Calculated properties

At the r2SCAN+rVV10 level, triclinic Ni24Ge7S6 (space group P1, No. 1) shows a mass per unit volume of 7.22 g/cm3, an energy relative to competing phases of 40 meV/atom, a cohesive energy (E_coh) of 4.76 eV atom⁻¹ and a DOS at EF of 0.43 per eV per atom.
According to r2SCAN+U, cubic cesium hexafluorocobaltate(IV) (space group Fm-3m, No. 225) has a formation energy from the elements of -2.5 eV atom⁻¹.
At the DFT-r2SCAN level, monoclinic La2Ni2Ir (space group C2/m, No. 12) shows a formation energy from the elements of -0.3 eV atom⁻¹.
According to DFT-r2SCAN, monoclinic Hf2Sn (space group C2/m, No. 12) has a formation energy from the elements of -0.4 eV atom⁻¹.
According to DFT-r2SCAN, rhombohedral Sc2Al2C3 (space group R-3m, No. 166) has a volume of 12 A^3/atom.
According to r2SCAN+rVV10, orthorhombic ordered IrTe1.5Se1.5 (space group Fdd2, No. 43) has a net magnetic moment μ of 0.0 μB/atom.
According to DFT-HSE06, hexagonal BeSi2C3 (space group P63/mmc, No. 194) has a theoretical E_gap of 1.6 eV.
According to DFT-r2SCAN, Sc2NiAl8 (space group P4/mmm) has a mass per unit volume of 3.35 g/cm3, an energy relative to competing phases of 4 meV/atom, a cohesive energy (E_coh) of 4.27 eV atom⁻¹ and a DOS at EF of 0.28 per eV per atom.
At the DFT-r2SCAN level, tetragonal Li2MgHfO4 (space group P-4m2, No. 115) shows a formation energy from the elements of -3.0 eV atom⁻¹.
According to r2SCAN+U, monoclinic Cu2Ni2TeO6(0 0 1) (space group C2/m, No. 12) (on: cation) has a H2O adsorption energy (ΔE_ads) at a cationic metal or metalloid center of -1.28 eV, a NH3 adsorption energy (ΔE_ads) at a cationic metal or metalloid center of -1.71 eV and a H2O adsorption energy minus NH3 adsorption energy on a metal/metalloid cation of 0.43 eV.
According to DFT-HSE06, rocksalt-derived Mg2NbN3 (space group C2/m, No. 12) has a theoretical minimum direct band gap of 2.17 eV and a theoretical band gap with SOC of 1.76 eV.
At the DFT-r2SCAN level, orthorhombic Ba3LaAl8 (space group Pmma, No. 51) shows a formation energy from the elements of -0.3 eV atom⁻¹.
At the DFT-r2SCAN level, monoclinic Li2Sc3Zr5N9 (space group P2/m, No. 10) shows a net magnetic moment μ of 0.0 μB/atom.
According to DFT-r2SCAN, rhombohedral Ta2NbB6 (space group R-3m, No. 166) has a bulk modulus B of 296 GPa.
At the r2SCAN+rVV10 level, Hf3Cu3Sn3Sb (space group R3c) shows a mass per unit volume of 10.55 g/cm3, an energy relative to competing phases of 76 meV/atom, a cohesive energy (E_coh) of 4.82 eV atom⁻¹ and a DOS at EF of 0.04 per eV per atom.
At the DFT-r2SCAN level, pyrochlore Gd2Pd2O7(2 1 1) (remark: may be polar) shows a surface energy γ of 1.9 J m-2.